When monoclinic Na3DyI6 (No. 5) is calculated with r2SCAN+rVV10 shifted to the HSE06 gap, the static refractive index n(0) is 1.93, the high-frequency dielectric constant is 3.71, the index of refraction at 589 nm is 1.99, the double refraction at long wavelengths is 0.006, the double refraction for 589 nm light is 0.007 and the Abbe's number is 21.
We ran r2SCAN shifted to the HSE06 gap on orthorhombic Sr3Ga2O5Cl2 (No. 19) and found that its static refractive index n(0) is 1.73, its high-frequency dielectric constant is 3.00, its index of refraction at 589 nm is 1.76, its double refraction at long wavelengths is 0.004, its double refraction for 589 nm light is 0.004 and its Abbe's number is 45.
We ran r2SCAN shifted to the HSE06 gap on monoclinic TlZnPO4 (No. 4) and found that its static refractive index n(0) is 1.81, its high-frequency dielectric constant is 3.26, its index of refraction at 589 nm is 1.84, its double refraction at long wavelengths is 0.008, its double refraction for 589 nm light is 0.010 and its Abbe's number is 36.
We ran r2SCAN shifted to the HSE06 gap on monoclinic Ag3Cl3F2 (No. 8) and found that its static refractive index n(0) is 4.83, its high-frequency dielectric constant is 23.3, its index of refraction at 589 nm is 1.11, its double refraction at long wavelengths is 2.707, its double refraction for 589 nm light is 0.121 and its threshold energy for direct absorption of 1 per micrometer is 0.41 eV.
We ran r2SCAN shifted to the HSE06 gap on rhombohedral NaCrSe2 (No. 166) and found that its static refractive index n(0) is 2.77, its high-frequency dielectric constant is 7.68, its index of refraction at 589 nm is 3.55, its double refraction at long wavelengths is 0.317, its double refraction for 589 nm light is 0.657 and its threshold energy for direct absorption of 1 per micrometer is 2.07 eV.
We ran r2SCAN+U shifted to the HSE06 gap on monoclinic SrNiRuO6 (No. 5) and found that its static refractive index n(0) is 2.81, its high-frequency dielectric constant is 7.89, its index of refraction at 589 nm is 2.46, its double refraction at long wavelengths is 0.443, its double refraction for 589 nm light is 0.365 and its threshold energy for direct absorption of 1 per micrometer is 1.44 eV.
When CdVO3Cl (Pnma) is calculated with r2SCAN shifted to the HSE06 gap, the static refractive index n(0) is 2.00, the high-frequency dielectric constant is 4.02, the index of refraction at 589 nm is 2.07, the double refraction at long wavelengths is 0.095, the double refraction for 589 nm light is 0.099 and the Abbe's number is 22.
When tetragonal BiAmV2O8 (No. 119) is calculated with r2SCAN shifted to the HSE06 gap, the static refractive index n(0) is 2.08, the high-frequency dielectric constant is 4.31, the index of refraction at 589 nm is 2.12, the double refraction at long wavelengths is 0.177, the double refraction for 589 nm light is 0.192 and the Abbe's number is 31.